{"formula": "bare Ru(10-10)", "case": "reaction MoO2Cl2 → MoO2Cl* + Cl*, 0.92 nm² cell", "xc": "optB88-vdW//r²SCAN+rVV10", "remark": "not checked against measurements; its electronic state is in doubt; r2SCAN+rVV10's magnetism here may be an artefact; the path is probably at a poor site", "reaction energy from the separated reactants to the adsorbed products [eV]": -3.96}
{"formula": "reaction MoH2Cp2* + O* → MoH2(cyclo[CCHCHCHCH])(Cp)* + OH* on Mo(111)", "xc": "r²SCAN+rVV10//rev-vdW-DF2", "remark": "this method puts whole depositions too far uphill", "surface reaction energy ΔE, each adsorbate in its own cell [eV]": -1.36}